First-principles data

## NbOsSi (Pnma), (101) surface
r2SCAN meta-GGA results
γ_surf: 2.55 J/m²

## Ta3Be2Si (Fddd), (021) surface
r2SCAN meta-GGA results
γ_surf: 3.00 J/m²

## Fe5GeSi2(001) slab (Cmcm)
r2SCAN meta-GGA results
γ_surf: 1.65 J/m²

## Cd21Se22S(110) slab (P-1)
r2SCAN meta-GGA results
remark: perhaps lowered by a distortion
γ_surf: 0.39 J/m²

## WSi(100) slab (Pnma)
r2SCAN meta-GGA results
γ_surf: 2.57 J/m²

## KPb4V3O12 (P-3), (0001) surface
r2SCAN meta-GGA results
γ_surf: 0.26 J/m²

## NiGe2 (Cmce), (201) surface, no spin
r2SCAN meta-GGA results
γ_surf: 0.84 J/m²

## WSi2P2(10-12) slab (P63/mmc)
r2SCAN meta-GGA results
γ_surf: 1.46 J/m²

## LaPd2Sb2(102) slab (P4/nmm)
r2SCAN meta-GGA results
γ_surf: 0.86 J/m²

## ordered Hf0.75Zr2.25O(01-15) slab (R32)
r2SCAN meta-GGA results
γ_surf: 2.11 J/m²

## Y2MgCu2(211) slab (P4/mbm)
r2SCAN meta-GGA results
γ_surf: 1.15 J/m²

## Heusler Ni2TiIn(110) slab, spin-restricted
r2SCAN meta-GGA results
γ_surf: 1.65 J/m²

## CaGd3Tb4N8 (R-3m), (01-12) surface
r2SCAN meta-GGA results
γ_surf: 1.02 J/m²

## RbNa2BiTe3(110) slab (P213)
r²SCAN+rVV10 results
γ_surf: 0.30 J/m²

## Tl2WO4 (P-3m1), (10-12) surface
r²SCAN+rVV10 results
γ_surf: 0.31 J/m²

## LiPt2Al(110) slab (Fm-3m)
r²SCAN+rVV10 results
γ_surf: 1.67 J/m²

## ordered CoGe0.5Si0.5(102) slab (P21), spin-restricted
r2SCAN meta-GGA results
γ_surf: 1.78 J/m²

## spinel cadmium selenochromite(311) slab
r2SCAN meta-GGA results
remark: may be polar
γ_surf: 0.70 J/m²

## CuAlSn2As4 (I-42m), (111) surface
r2SCAN meta-GGA results
γ_surf: 0.79 J/m²

## SrNb2Se4 (Cmm2), (010) surface
r²SCAN+rVV10 results
γ_surf: 0.89 J/m²

## Ag2In2Te3S(101) slab (C2)
r²SCAN+rVV10 results
γ_surf: 0.42 J/m²

## FePd13(101) slab (C2/m)
r2SCAN meta-GGA results
γ_surf: 1.58 J/m²

## Zr12Ni13Si11(10-1) slab (Pm), spin-restricted
r2SCAN meta-GGA results
γ_surf: 2.03 J/m²

## Ge3TeSe2(101) slab (Pnma)
r2SCAN meta-GGA results
γ_surf: 0.17 J/m²